[PBE] YMnAs₂(100) slab in P4/nmm, No. 129, 3.9 Å thick film: DOS within ~0.2 eV of EF = 0.536 states/eV per atom, spin polarization near the Fermi level = -17.51 %, maximum site-projected spin moment = 2.169 μ_B
[PBE] HfWN₂(11-20) slab in P-6m2, No. 187, 7.4 Å thick film: DOS within ~0.2 eV of EF = 0.561 states/eV per atom
[r²SCAN] TaSnTe4 in P2/m, sheet, 1 layer (remark: doubtful): DOS within ~0.2 eV of EF = 0.307 states/eV per atom
[vdW-DF-cx] TiTaSi₂(010) slab in P-6m2, No. 187, 5.8 Å thick film: DOS within ~0.2 eV of EF = 0.759 states/eV per atom
[PBEsol] NbPt2 in Immm, (001) surface, 16.9 Å film: DOS within ~0.2 eV of EF = 0.775 states/eV per atom
[PW91] Ag₂In₃(10-10) slab in P-3m1, No. 164, 4.1 Å thick film: DOS within ~0.2 eV of EF = 0.579 states/eV per atom
[PBEsol] Ni₃Te₂(010) slab in P2₁/m, No. 11, 5.6 Å thick film: DOS within ~0.2 eV of EF = 0.863 states/eV per atom
[PBE] WPt₃(100) slab in I4/mmm, No. 139, 9.8 Å thick film: DOS within ~0.2 eV of EF = 0.780 states/eV per atom
[PBEsol] TaC in F-43m, (110) surface, 13.6 Å film: DOS within ~0.2 eV of EF = 0.360 states/eV per atom
[r²SCAN] Nb(111) slab, 7.5 Å thick film: DOS within ~0.2 eV of EF = 0.991 states/eV per atom
[PBE] ScNbS₄ in P2/m, No. 10, 2D sheet, 2 layers thick: DOS within ~0.2 eV of EF = 0.107 states/eV per atom
[PBEsol] anatase-type IrO₂(001) slab, 4.8 Å thick film: DOS within ~0.2 eV of EF = 0.978 states/eV per atom